Zr4NbNi5Sn5 in R3m, Al substituting for Sn (site 5 of 5), 1 in 15
functional: PET-MAD-S 1.6 (machine-learned potential)
substitutional energy: 0.3 eV

monoclinic Ni1 Rh4 Ru1 in Pm
functional: MACE-MPA-0 (machine-learned potential)
volume per atom: 14 Å^3/atom

orthorhombic Al2 As1 In4 P5 in Pmm2, Pb on the Al site (site 1 of 2), 1-in-4 replacement
functional: vdW-DF-cx
remark: doubtful
total spin magnetic moment of the cell: 0.009 μ_B
largest local spin magnetic moment μ_spin: 0.002 μ_B

InGa5P6 in P-4m2, neutral Cu interstitial, 24-atom cell, from the pure elements
functional: DFT-HSE06
remark: doubtful: it includes the strain energy of another functional's geometry
E_f: 2.3 eV